Simulation summary

Compound  Symmetry  System  Method  Remark  Result
gaseous Mg(allyl)  -  name: (allyl)magnesium  binary-encounter-Bethe (BEB) theory on Hartree-Fock orbitals with an ωB97M-V threshold  this method missed its lab check  σ_max (total electron-impact ionization) 11.1 Å²
cubic cobalt monosilicide (CoSi)  P2_13, No. 198  suspended (110)-oriented film, 0.62 nm in thickness,, 12 atomic layers, both faces Si-terminated and cut 0.58 Å above the next Co/Si layer, with 3.7 Cl atoms/nm² adsorbed in an ordered layer on the top face, 300 K, current along [001], by projection on atomic spheres  r2SCAN  magnetic here, unlike the bulk, perhaps spuriously; functionals differ widely on its moments; very sensitive to the Fermi level  relative contribution of atomic layer 6 from the top (silicon) to the ballistic conductance 1.0 %; relative contribution of atomic layer 7 from the top (silicon) to the ballistic conductance 1.3 %; proportion of the total ballistic conductance G_bal on the Co and Si atoms of plane 8 from the top 9.5 %; relative contribution of atomic layer 9 from the top (cobalt) to the ballistic conductance 5.9 %; relative contribution of atomic layer 10 from the top (cobalt) to the ballistic conductance 5.6 %; proportion of the total ballistic conductance G_bal on the Co and Si atoms of plane 11 from the top 11.3 %
non-crystalline Ga-Zn oxide of metal composition Ga:Zn = 1:1  -  O atom (bonded to 2 Ga and 1 Zn; 2.86 Å from the defect) at an O vacancy (charge 0; the missing O was bonded to 2 Ga and 1 Zn; nearest metals Ga at 1.4 Å, Zn at 1.8 Å, Ga at 2.0 Å, Zn at 3.1 Å and Zn at 3.2 Å)  r2SCAN  not checked against measurements; a learned potential made the glass; with the core hole its sign may differ  initial-state ΔBE(O 1s) vs. the O mean in the defect-free film -0.46 eV; change in the atom's initial-state O 1s binding energy on introducing the defect -0.01 eV
lone sodium (Na) atom on free-standing pristine monolayer 1H-WSe2, lattice stretched 2% in both in-plane directions  -  -  rev-vdW-DF2 on r2SCAN+rVV10 geometries  the same calculation in r2SCAN+rVV10 missed its lab check  adsorption energy at the most stable site, relative to the isolated atom (positive = bound) 0.78 eV; transition-state energy for penetration relative to the free atom 4.24 eV
InP (space group F-43m) doped with 6.1×10²⁰ cm⁻³ B occupying 3.12% of the In sublattice  -  periodic array of neutral dopants, at the undoped r2SCAN+rVV10 lattice, no spin-orbit coupling  LAK on r2SCAN geometries  not checked against measurements  energy of the lowest split conduction-band-edge level in the doped crystal relative to the undoped edge -0.201 eV; spectral weight carried by the lowest level arising from the conduction-band-edge splitting 81 %; doping-induced shift of the second-lowest level of the split conduction band edge 0.466 eV; spectral weight of the second-lowest level formed by splitting of the conduction band edge E_c 16 %
non-crystalline In-Zn oxide of metal composition In:Zn = 1:2  -  Zn atom (bonded to 4 O; 3.40 Å from the defect) at an O vacancy holding one H (charge -1; as H on metal; the missing O was bonded to 3 Zn; nearest metals Zn at 1.7 Å, Zn at 1.7 Å, Zn at 2.8 Å, Zn at 3.1 Å and In at 3.1 Å)  r2SCAN  such values missed their lab check; a learned potential made the glass; it may ionize in a larger cell; metals trap two of the electrons, and in HSE06 such forms are almost never as stable as charge +1; includes a lasting rearrangement of the glass; the sign means little, as η is near 1  ⁶⁷Zn NQCC (C_Q) -13.9 MHz; quadrupolar asymmetry parameter η_Q 0.93
vacuum-separated HfO2 (-111) slab containing 6 cation layers and constructed from the monoclinic structure (space group P21/c)  -  with 2 H2O taken up on each face, doped with 2 Al for Hf and 1 O vacancy per 44 Å² cell, dopants in the outermost cation layer  r2SCAN+rVV10  not checked against measurements; includes a lasting rearrangement of the host  dissolution energy of α-Al₂O₃ in the host, with monoclinic HfO2 expelled 0.409 eV per Al
the gas-phase abstraction Ru(MeCp)2 + NH2 → Ru(cyclo[C(CH2)CHCHCHCH])(MeCp) + NH3  -  -  ωB97X-D3(BJ)  -  reacting C-H bond length in reactant 1 1.10 Å; Mayer bond order of the first reactant's reacting carbon–hydrogen bond 0.96; Hirshfeld charge of Ru in the first reactant 0.30 e; C Hirshfeld charge (reaction site, first reactant) -0.11 e